Calculated properties

When SrBe3O4 in P-62c is calculated with DFT-r2SCAN, the crystallographic density D_x is 3.65 g/cm³, the ΔE vs. competing phases is -10 meV atom⁻¹ and the E_coh is 6.06 eV atom⁻¹.
We ran DFT-r2SCAN on Sr19V12O49 in P3 and found that its crystallographic density D_x is 3.87 g/cm³, its ΔE vs. competing phases is 44 meV atom⁻¹ and its E_coh is 5.94 eV atom⁻¹.
When GeSiAs2 in P6_3/mmc is calculated with r²SCAN+rVV10, the crystallographic density D_x is 4.46 g/cm³, the ΔE vs. competing phases is 22 meV atom⁻¹ and the E_coh is 3.81 eV atom⁻¹.
When Ca2ThSb2I2 in R-3m is calculated with r²SCAN+rVV10, the crystallographic density D_x is 5.32 g/cm³, the ΔE vs. competing phases is 9 meV atom⁻¹ and the E_coh is 4.23 eV atom⁻¹.
We ran DFT-r2SCAN on Na2Ti6O13 in C2/m and found that its crystallographic density D_x is 3.51 g/cm³ and its E_coh is 6.36 eV atom⁻¹.
When RbGeF3 in P2_1/m is calculated with DFT-r2SCAN, the crystallographic density D_x is 3.61 g/cm³, the ΔE vs. competing phases is 67 meV atom⁻¹ and the E_coh is 4.09 eV atom⁻¹.
We ran DFT-r2SCAN on Sc2Ir5GaB2 in P4/mbm and found that its crystallographic density D_x is 14.24 g/cm³, its ΔE vs. competing phases is -88 meV atom⁻¹, its E_coh is 6.80 eV atom⁻¹ and its DOS(E_F) is 0.11 per eV per atom.
When RbMgBr3 in P6_3/mmc is calculated with r²SCAN+rVV10, the crystallographic density D_x is 3.82 g/cm³, the ΔE vs. competing phases is -16 meV atom⁻¹ and the E_coh is 3.27 eV atom⁻¹.
We ran r²SCAN+rVV10 on VSeS3 in P-1 and found that its crystallographic density D_x is 3.53 g/cm³, its ΔE vs. competing phases is 26 meV atom⁻¹ and its E_coh is 4.00 eV atom⁻¹.
In the lab, Hg3Te2Br2 (I213) shows a density of 7.59 g/cm³ (cubic, calculated from X-ray cell). We ran r²SCAN+rVV10 on Hg3Te2Br2 in I2_13 and found that its crystallographic density D_x is 7.69 g/cm³, its ΔE vs. competing phases is -57 meV atom⁻¹ and its E_coh is 1.87 eV atom⁻¹.
When CaZn2P2 in P-3m1 is calculated with DFT-r2SCAN, the crystallographic density D_x is 4.07 g/cm³, the ΔE vs. competing phases is -105 meV atom⁻¹ and the E_coh is 3.21 eV atom⁻¹.
We ran r²SCAN+rVV10 on NaAuSe in Cmcm and found that its crystallographic density D_x is 6.91 g/cm³, its ΔE vs. competing phases is 27 meV atom⁻¹ and its E_coh is 3.22 eV atom⁻¹.